{"formula": "2H-molybdenum disulfide", "case": "substitutional phosphorus on the sulfur site next to hydrogen at an interstitial site, 2H stacking, cell parameters taken from experiment, defect charge 0", "xc": "r2SCAN meta-GGA", "remark": "such values missed their lab check, which had only other elements", "Mo 3d binding energy shift relative to defect-free bulk in the initial-state approximation (single atom 2.8 Å from the defect centre) [eV]": -0.23, "initial-state Mo 3d core-level shift (CLS) in binding energy vs. pristine bulk, mean over 2 atoms 2.9 Å from the defect centre [eV]": -0.23, "initial-state S 2p core-level shift (CLS) in binding energy vs. pristine bulk, mean over 3 atoms 3.1 Å from the defect centre [eV]": 0.06, "initial-state S 2p core-level shift (CLS) in binding energy vs. pristine bulk, mean over 6 atoms 3.2 Å from the defect centre [eV]": 0.00, "S 2p binding energy shift relative to defect-free bulk in the initial-state approximation (single atom 3.7 Å from the defect centre) [eV]": -0.03, "Mo 3d binding energy shift relative to defect-free bulk in the initial-state approximation (single atom 4.1 Å from the defect centre) [eV]": 0.04}